DFT results

compound; system; method; remark; result
Si(111) covered with adsorbed chlorine; reaction GeCl2(g) + Cl* → GeCl3* (insertion in a surface bond) at a surface Si atom, 1.15 nm² supercell; r²SCAN+rVV10; -; "length of the newly formed Ge–Si bond in the product 2.61 Å; length of the newly formed Ge–Cl bond in the product 2.15 Å"
(2×1)-reconstructed Si₀.₅Ge₀.₅(100) with each dimer atom capped by one H; reaction Ge-H* + Si2H6 → Ge-SiH3* + SiH4, 1.22 nm² supercell; r²SCAN+rVV10; one random arrangement of the alloy; length of the new Ge-Si bond in the product 2.37 Å